Simulation summary

1. KCl (muriate of potash), (001)-oriented surface, 12.5 Å slab: HSE06 electron affinity (EA) 1.0 eV [measured: KCl (Fm-3m): electron affinity 0.413 eV]
2. orthorhombic AsGa3N2(110) surface in Cmc21, 10.3 Å slab: r2SCAN+rVV10 electron affinity (EA) 4.2 eV
3. trigonal SSeZr in P-3m1, two-dimensional structure, thickness of 3 layers: r2SCAN+rVV10 (remark: doubtful) electron affinity (EA) 5.7 eV
4. orthorhombic PbSnO3 (lead metastannate) in Cmcm, (110)-oriented surface, 6.2 Å slab: r2SCAN electron affinity (EA) 3.4 eV
5. Bi2Te3 in R-3m, sheet, 2 layers: revPBE+D3(BJ) electron affinity (EA) 4.0 eV [measured: Bi2Te3 (R-3m): electron affinity 5.2 eV]
6. rhombohedral In2PSb(11-20) surface in R3m, 8.8 Å slab: PBEsol electron affinity (EA) 3.9 eV
7. wurtzite GeSi(10-10) surface, H-capped slab of thickness 10.1 Å: PBEsol electron affinity (EA) 3.6 eV
8. zinc-blende GaN in F-43m, (110) surface, 9.6 Å film: PBE electron affinity (EA) 4.3 eV [measured: GaN (P63mc): electron affinity 4.1 eV (n-type)]